Computed values

formula & symmetry & case & method & remark & computed E_g^dir [eV] \\
\hline
Hg3ZnS2Se2 & Cmm2 & -1% uniaxial strain along [100] & r2SCAN & doubtful: the gap is so narrow that the bands may be crossed or inverted & 0.082 \\